DFT results

5-layer stack of MoS2 in AbA BaB CbC BaB AbA stacking, site order: bottom to top, uppercase = anion / HSE06-D3(BJ) on r2SCAN+rVV10 geometries (remark: not checked against measurements) / electrostatic potential jump from the vacuum below to the vacuum above: 0.0 mV / out-of-plane 2D polarisation (positive upwards): 0.000 pC/m
6-layer stack of BN in Ab Bc Ca Ab Bc Ca stacking, site order: bottom to top, uppercase = anion / HSE06-D3(BJ) on r2SCAN+rVV10 geometries (remark: not checked against measurements) / electrostatic potential jump from the vacuum below to the vacuum above: 582.1 mV / out-of-plane 2D polarisation (positive upwards): 5.154 pC/m